DFT results

crystal & space group & case & theory & remark & result \\
\hline
gas-phase reaction Te(iPr)Cl → TeCl + iPr & - & - & ωB97M(2)//PBE0-D3(BJ) & spin-orbit coupling is treated only roughly & bond dissociation energy at 298 K (as an enthalpy) 216.2 kJ mol⁻¹ \\
amorphous 1:3:6 indium-gallium-zinc oxide & - & O atom (neighbours Ga at 1.87 Å (which has 4 O), Zn at 1.94 Å (4 O), In at 2.12 Å (5 O)), undefected host, quenched structure no. 1, broadening width 1 eV, energies corrected to reproduce the experimental peak in ZnO & r2SCAN with a full core hole & not checked against measurements; a learned potential made the glass & oxygen K-edge photoabsorption cross section at peak 1 of 4 0.95 Mb; σ$_{abs}$ at O K-edge peak 2 of 4 0.65 Mb; σ$_{abs}$ at the 3rd of 4 O K-edge peaks 0.52 Mb; O K-edge NEXAFS peak height (absolute cross section, 4th of 4 peaks) 0.52 Mb \\
wurtzite GaN co-doped with Ca (12.5% of cation sites) and Sn (12.5% of cation sites) & - & fully relaxed, single Ga$_{36}$Ca$_6$Sn$_6$N$_{48}$ SQS & HSE06 hybrid DFT & the same calculation in r2SCAN+rVV10 missed its lab check & in-plane optical dielectric constant (perpendicular to c) 5.38; high-frequency relative permittivity ε$_∞$ along c 5.50 \\
non-crystalline InGaZnO$_4$ & - & Ga atom (bonded to 4 O; 3.39 Å from the defect) at an O vacancy (charge +2; the missing O was bonded to 2 In and 1 Ga; nearest metals In at 2.3 Å, In at 2.5 Å, Ga at 3.0 Å, In at 3.2 Å and Ga at 3.4 Å) & r2SCAN meta-GGA & such values missed their lab check; a learned potential made the glass & C_Q(⁷¹Ga) -17.4 MHz; η (EFG) 0.43 \\
gas-phase EI fragmentation pathway SnHBr$_2$ + e⁻ → SnBr$_2$ + H⁺ + 2e⁻ & - & - & PBE0-D3(BJ)//ωB97X-D3(BJ) & not checked against measurements & reaction threshold energy from thermochemistry at 0 K 14.72 eV \\
gas-phase reaction SrCp2 + NH3 → SrCp(NH2) + CpH & - & - & PBE0-D3(BJ)//ωB97M-V & not checked against measurements; the saddle lies below the separated products; the barrier from the reactants' complex may be much higher & one-step enthalpic barrier at 298 K, measured from the isolated reactants 85.0 kJ mol⁻¹ \\
fluorinated rutile SnO2(110), with 4.7 terminal F and 4.7 bridging F per nm² & - & surface Sn atom (bonded to 4 O and 2 F; 2.1 Å below the surface's top heavy atom; one of 6 alike) & r2SCAN on r2SCAN+rVV10 geometries & - & ground-state Bader charge of Sn 2.63 e; Bader charge on Sn in the core-hole state, including the charge of the hole 2.97 e \\
amorphous Si$_3$N$_4$ with 4.3 NH$_2$ and 4.3 NH per 100 Å² of surface & - & reaction benzotriazole → C6H4N3* + H* (by N-H scission, opening one of the surface's Si-N bonds), 1.16 nm² surface unit cell & HSE06-D3(BJ)//r2SCAN+rVV10 & not checked against measurements; its edge-sharing tetrahedra may be unusually reactive; one patch of a glass that a learned potential made; the slab has a lower form & E(adsorbed products) − E(separated reactants) -0.79 eV \\
additional O atom in a-Ru$_{70}$Ta$_{30}$ & - & ground-state site, average across supercells & r2SCAN meta-GGA & a most stable site has a host atom moved to another place, and a lower one may have been missed; a learned potential made the glass & distance from O to the nearest host atom 2.07 Å; coordination number of O 5 \\
tetragonal HfSiO$_4$ & #141 & (Va$_{\mathrm{O}}$ + F$_{\mathrm{O}}$) complex, charge +1, atom: F with 1 Si at 1.79 Å and 2 Hf at 2.25 to 2.46 Å, part of the defect & HSE06 ΔSCF on r2SCAN geometries & such values missed their lab check, which had only other elements & F 1s BE shift referenced to the fluorine-on-oxygen defect with charge +1 -1.19 eV \\
gaseous GeEt & - & name: ethylgermanium & ωB97M-V//ωB97X-D3(BJ) & - & Ge-centred 4p character of the orbital holding the additional electron in the structurally relaxed anion 97 %; rms radius of the added electron's orbital at the anion equilibrium geometry 2.1 Å \\
bare Ru(0001) versus methylated amorphous SiO2 (a model of SiOCH), with 2.8 Si-CH3 and 1.4 OH per nm² & - & initial uptake of tricarbonyl(2,3-dimethylbutadiene)ruthenium after the inhibitor bis(dimethylamino)dimethylsilane (100 Pa; a full layer wherever it stays), precursor at 10 Pa & transition-state theory on optB88-vdW//r2SCAN+rVV10 (no better than guessing on published processes) & r2SCAN+rVV10 missed its lab check on sticking probabilities; first steps on ideal surfaces, not a film's selectivity; one patch of a glass that a learned potential made; the slab may have a lower form; this approach missed its lab check on selectivity; uptake on Ru(0001) may be too high; uptake on SiOCH may be too high & log10[uptake rate on Ru(0001) / uptake rate on SiOCH] at 150 °C 3.3; log10[uptake rate on Ru(0001) / uptake rate on SiOCH] at 250 °C 2.7; log10[uptake rate on Ru(0001) / uptake rate on SiOCH] at 350 °C 2.3 \\
dissociative electron attachment to gas-phase MoH producing Mo⁻ and H & - & - & ωB97M-V//ωB97X-D3(BJ) & not checked against measurements & reaction threshold energy from thermochemistry at 0 K 1.75 eV \\
zinc telluride ZnTe & - & Ru$_{\mathrm{i}}$ center & r2SCAN+rVV10 with HSE06 band edges & a lower state may be missing; such peaks were too low in GaN & E$_{em}$ (radiative e⁻ capture, initial charge +1) 1.26 eV \\
rhombohedral lithium niobium oxide LiNbO$_3$ & #161 & LiNbO$_3$-type phase, compressed in the [10$\bar{1}$0] direction under uniaxial stress conditions & DFT (PBEsol) & past the first instability in r2SCAN & true compressive stress at 18% compression 40.8 GPa; true compressive stress at 20% compression 46.0 GPa; true compressive stress at 21% compression 47.4 GPa; true compressive stress at 22% compression 45.8 GPa \\
amorphous 1:1:2 indium-gallium-zinc oxide & - & Zn atom (bonded to 4 O at 1.91 to 2.07 Å), no defects, quench #2 & HSE06 on r2SCAN geometries & such values missed their lab check; a learned potential made the glass & ⁶⁷Zn quadrupolar coupling constant C_Q 21.7 MHz \\
dissociation of gaseous RhO(OH)$_2$ into RhO(OH) and OH & - & - & r2SCAN-D4//ωB97X-D3(BJ) & not checked against measurements & energy required to break the bond at T = 0 K 3.34 eV \\
cubic Al & #225 & close-packed step with a triangular microfacet (type B) between (111) terraces, single-layer height, without reconstruction & r2SCAN+rVV10 on rescaled PBEsol geometries & this method missed its lab check; not converged with the slab's thickness or the k-mesh; not resolved from 1 & ratio of step energies (this one's per length to that of the A step (close-packed, with a square microfacet)) 0.98 \\
polar orthorhombic (Pca21) ZrO2 with Ge on 12.5% of the cation sites, with the dopants filling adjacent cation planes in turn, normal to the polar phase's a axis & - & stress-free, Zr28Ge4O64 cell & DFT-LDA & not checked against measurements & K$_{VRH}$ 210 GPa; VRH shear modulus 98 GPa \\
gaseous ZrI⁺ & - & triplet, cation of: zirconium monoiodide & ωB97X-D3(BJ) & - & zero-point vibrational energy (ZPVE) 0.018 eV; ω$_{harm}$ 292 cm-1 \\
gas-phase reaction Mo(NH2)5 → Mo(NH2)4 + NH2 & - & - & CCSD(T)//PBE0-D3(BJ) & not checked against measurements & bond dissociation energy at 298 K (as an enthalpy) 263.8 kJ mol⁻¹ \\
amorphous 4:1:1 indium-gallium-zinc oxide & - & O atom (bonded to 2 In, 1 Ga and 1 Zn; 3.22 Å from the defect) at interstitial H (charge -1; as H on metal; nearest metals In at 1.7 Å, In at 2.1 Å, In at 3.1 Å, Ga at 3.2 Å and Ga at 3.4 Å) & LAK on r2SCAN geometries & such values missed their lab check; a learned potential made the glass; usually not the lowest form at this charge & oxygen-17 quadrupolar coupling C_Q 3.30 MHz \\
Al(C$_2$H$_5$)$_3$ adsorbate on the NiAl(110) slab with mixed Al–Ni termination and a pre-existing adlayer of 5.3 C$_2$H$_5$ units per nm² & - & 0.94 nm² surface supercell & optB88-vdW//rev-vdW-DF2 & the same calculation in rev-vdW-DF2 missed its lab check on clean surfaces; the layer rearranges into a lower form than its reference; an adsorbed state may be short-lived; it binds differently on the clean surface & adsorption energy relative to that on the clean surface (positive = destabilized) 0.37 eV \\
clean Mo(110) surface & - & reaction [O]* + Mo(CO)6 → [O]Mo(CO)5* + CO at a full inhibitor layer of butanoic acid (bound by nPrCOOH → C4H7O* + O* + ½ H2; 3.9 per nm²), 1.54 nm² surface unit cell & r2SCAN+rVV10 & not checked against measurements & E(adsorbed products) − E(separated reactants) 0.60 eV \\